Simulation summary

Compound; System; Method; Remark; Result
gaseous TiCl3(NHMe); name: trichloro(methylamido)titanium; CCSD(T)//ωB97X-D3(BJ); "not checked against measurements; a large triples correction"; anion VDE 2.40 eV
gaseous Fe(CO)4(NCMe); name: (acetonitrile)tetracarbonyliron; ωB97M-V//ωB97X-D3(BJ); not checked against measurements; VDE of the anionic complex of weakly interacting fragments 3.05 eV